Calculated properties

Si-doped polar orthorhombic Hf₀.₅Zr₀.₅O₂ (Pca2₁) with Si on 6.25% of cation sites, (111) film, -2% biaxial strain, one Hf₁₅Zr₁₅Si₂O₆₄ SQS by r²SCAN+rVV10 -> cell volume divided by the number of cation sites 32.76 Å^3, mean polar displacement of the anions from their fluorite sites 0.220 Å, (σ_xx + σ_yy)/2 with z along the plane normal, tensile positive -6.6 GPa
corundum (Al₂O₃), zinc-on-aluminum substitution, charge +1, spin 1, about C3 symmetry, nucleus: Al with 6 O at 1.84 to 1.96 Å, 1.9 Å from the atom with the most spin, mean of 3 alike by PBEsol on HSE06 geometries (remark: the isotropic part lacks core polarization) -> a_iso(²⁷Al) -5.53 MHz, axial part b of the aluminum-27 hyperfine interaction (A∥ = A_iso + 2b) 0.23 MHz
HfSiO₄ in I4₁/amd, #141, arsenic-on-hafnium substitution by DD-RSH-CAM (remark: this method missed its lab check) -> most positive stable charge 1 e, lowest thermodynamically stable charge state -3 e
pristine W(110), ordered monolayer of the sulfonic acid C12H26O3S (R-SO3H → RSO3* + ½ H2, R = dodecyl) by rev-vdW-DF2 (remark: this kind of calculation missed its lab check) -> most stable coverage by energy per molecule (among 3.54, 4.04 and 4.72) 4.72 molecules/nm²
gaseous ethylenediamine, N atom (bonded to 2 H and C; N-C 1.46 Å), one molecule in free space by RPBE ΔSCF on r²SCAN+rVV10 geometries -> N 1s core-electron binding energy (CEBE) relative to vacuum after calibration to a single measured line 404.47 eV, shift in N 1s core ionisation energy relative to nitrogen attached to 3 H in NH₃ gas -1.05 eV
amorphous SiO₂ with 4.1 OH per 100 Å² of surface, reaction O-H* + Hf(NMe2)4 → O-Hf(NMe2)3* + HNMe2 (Hf(NMe2)4 = tetrakis(dimethylamido)hafnium) at a full inhibitor layer of 2,2,6,6-tetramethyl-3,5-heptanedione (enol) (bound by Hthd + OH* → C11H19O2* + H2O; 1.4 per nm²), less one molecule per cell,, A = 1.45 nm² per cell by HSE06-D3(BJ)//r²SCAN+rVV10 (remark: not checked against measurements; from a constrained structure, not a true saddle; one patch of a glass that a learned potential made; the slab has a lower form) -> apparent activation energy relative to the separated reactants -0.97 eV, activation barrier from the adsorbed state 0.19 eV
third transition state in the aqueous cleavage of the Si-O bond of SiF3-OPO(OH)2 (a cluster model of phosphosilicate glass) by HF with H3O⁺, 3 further explicit waters, etchant at 1 mol/L, its parts already together, associative path; at this point: Si-O breaks by B3LYP-D4/C-PCM -> length of the Si–O bond to the leaving group 3.062 Å, imaginary frequency magnitude 51 cm-1
GeFI⁻ formation by gas-phase elimination of atomic I from GeFI₂⁻ by ωB97M-V//ωB97X-D3(BJ) (remark: not checked against measurements) -> reaction energy for dissociation at 0 K 3.14 eV
wurtzite ZnO(10-10) (initially clean) at a coverage of 4.5 HBr/nm², surface area of 1.34 nm² per cell by r²SCAN+rVV10 (remark: from a provisional projection) -> average ICOHP of the Br-Zn bonds for added Br coordinated to 2 Zn -1.56 eV, mean ICOBI per Br–Zn bond, added Br with 2 Zn neighbors 0.27
a-In–Ga–Zn–O with cation ratio In:Ga:Zn = 2:1:1, O atom (bonded to 1 In, 1 Ga and 1 Zn; to 2 In, 1 Ga and 1 Zn without the defect; 2.73 Å from the defect) at an O vacancy holding one H (charge +1; as H on metal; the missing O was bonded to 2 In and 1 Ga; nearest metals In at 2.1 Å, In at 2.4 Å, Zn at 2.6 Å, Ga at 2.7 Å and Zn at 3.1 Å) by LAK on r²SCAN geometries (remark: such values missed their lab check; a learned potential made the glass) -> ¹⁷O quadrupolar coupling constant C_Q -3.77 MHz
an isolated pair of neutral Na and K atoms, lowest electronic state found, head-on collision, by centre-of-mass energy by scalar-relativistic CCSD(T) (remark: not checked against measurements) -> classical turning point at 1 eV 2.143 Å, classical turning point at 3 eV 1.832 Å, classical turning point at 10 eV 1.498 Å, classical turning point at 30 eV 1.205 Å, classical turning point at 100 eV 0.856 Å, classical turning point at 300 eV 0.609 Å
the gas-phase oxidative addition Ru(PhEt) + SiH4 → RuH(PhEt)(SiH3), PhEt: ethylbenzene by ωB97X-D3(BJ) -> second reactant's reacting Si–H bond length 1.48 Å, Si-H Mayer BO (reacting bond, reactant 2) 0.96, Hirshfeld charge on Si in the second reactant 0.29 e